formula  space group  theory  result
LaIrPt  P-6m2  DFT-r2SCAN  worst-axis ρ0λ 97.6 ×10⁻¹⁶ Ω m²
Cs₂RbInSb₂  Ibam  r2SCAN+rVV10  enthalpy of formation -0.61 eV per atom
Ce₃Th₂O₉  Cm  r2SCAN+U  enthalpy of formation -4.00 eV per atom
Sc₅Si₂Bi₂  Cmce  DFT-r2SCAN  intensity reflection coefficient at 450 nm 41 %; intensity reflection coefficient at 550 nm 43 %; intensity reflection coefficient at 633 nm 46 %; intensity reflection coefficient at 650 nm 47 %
Zn13Ga3  Amm2  DFT-r2SCAN  N(EF) 0.25 per eV per atom
ordered MnBr₁.₅Cl₀.₅  C2/m  r2SCAN+U+rVV10  mh* (DOS) 3.3 m_e; effective density of states in the valence band at 300 K 1.5e+20 cm^-3; spacing between the uppermost valence band and the next one of like spin 0.02 eV
Er(HSO₄)₃  P2₁/c  DFT-r2SCAN  B0 28 GPa
K2PuNb3O12  R-3m  DFT-HSE06  calculated smallest valence-to-conduction band separation at the same k-point 2.48 eV
Ti₃Ru₂Pd  P4/mmm  DFT-r2SCAN  intensity reflection coefficient at 450 nm 52 %; intensity reflection coefficient at 550 nm 52 %; intensity reflection coefficient at 633 nm 51 %; intensity reflection coefficient at 650 nm 50 %
C12H22N6O10  P-1  r2SCAN+rVV10  electron effective mass along [010] 9.1 m_e; electron effective mass along a direction 8° from [001] 39 m_e
Cs₂LaInBr₆  P2₁/c  r2SCAN+rVV10  average partial charge on cesium by Bader partitioning 0.86 e; average partial charge on lanthanum by Bader partitioning 2.00 e; average partial charge on indium by Bader partitioning 0.75 e; average partial charge on bromine by Bader partitioning -0.74 e
Ta₃V₂B₆  Cmmm  DFT-r2SCAN  worst-axis ρ0λ 14.8 ×10⁻¹⁶ Ω m²
VRuRh2  P4/mmm  DFT-r2SCAN  intensity reflection coefficient at 450 nm 76 %; intensity reflection coefficient at 550 nm 75 %; intensity reflection coefficient at 633 nm 71 %; intensity reflection coefficient at 650 nm 70 %
SrPdCuSb2  P4/nmm  DFT-r2SCAN  abs(CQ) for Pd 23.2 MHz; max. NQR freq. (Pd) 6.95 MHz; principal component of the electric field gradient at the copper site -0.88 ×10²¹ V/m²; EFG asymmetry parameter η at the Cu site 0.00; abs(CQ) for Cu 4.66 MHz; max. NQR freq. (Cu) 2.33 MHz
RuRhPt  Imm2  DFT-r2SCAN  absorption cross section per unit volume of a small sphere in water from 400 to 700 nm 6.4 μm²/μm³; absorption cross section per unit volume of a small sphere in water from 700 to 1350 nm 1.5 μm²/μm³
Ti₂Co₃Si  P6₃/mmc  DFT-r2SCAN  average partial charge on titanium by Bader partitioning 1.40 e; average partial charge on cobalt by Bader partitioning -0.86 e; average partial charge on silicon by Bader partitioning -0.22 e
potassium diuranate  P2₁/c  DFT-r2SCAN  average partial charge on potassium by Bader partitioning 0.88 e; average partial charge on uranium by Bader partitioning 3.00 e; average partial charge on oxygen by Bader partitioning -1.11 e
ScMnGa  Imma  DFT-r2SCAN  abs(CQ) for Mn 12.7 MHz; max. NQR freq. (Mn) 3.42 MHz; principal component of the electric field gradient at the gallium site 6.35 ×10²¹ V/m²; EFG asymmetry parameter η at the Ga site 0.15; abs(CQ) for Ga 26.3 MHz; max. NQR freq. (Ga) 13.2 MHz
rhombohedral sodium hexafluoroarsenate(V)  R-3  DFT-HSE06  calculated smallest valence-to-conduction band separation at the same k-point 8.35 eV; bandgap calculated with spin–orbit coupling (SOC) 8.29 eV
Cs₂Pu₃O₆  C2/m  r2SCAN+U  opposite-spin valence band edge below the VBM 2.84 eV; CBM offset between the two spin channels 1.17 eV
ordered Mg₀.₂Cd₀.₈Te  I-4m2  r2SCAN+rVV10 shifted to the HSE06 gap  n∞ 2.59; clamped-ion dielectric permittivity ε(∞) 6.69; refractive index n (λ = 589 nm) 2.93; zero-frequency electronic birefringence Δn(0) 0.002; refractive-index anisotropy at 589 nm 0.004; threshold energy for direct absorption of 1 per micrometer 1.89 eV
Rb₂Mg₃GeP₄  C222  r2SCAN+rVV10  enthalpy of formation -0.65 eV per atom
Hf2Zr4C3S3  C2/c  DFT-r2SCAN  n(Hf 5d) per atom summed over filled states 2.9; n(Zr 4d) per atom summed over filled states 2.9; occupied Zr 4d band centre relative to EF -3.72 eV; n(C 2p) per atom summed over filled states 3.3; occupied C 2p band centre relative to EF -3.75 eV; n(S 3p) per atom summed over filled states 4.6
Sr₃Pd₃Ga  C2/m  DFT-r2SCAN  G-modulus 20.3 GPa; modulus of elasticity in tension 52.9 GPa; transverse contraction ratio 0.30; ρ 6.04 g/cm3; bulk modulus (K) 44.3 GPa; universal elastic anisotropy index 0.27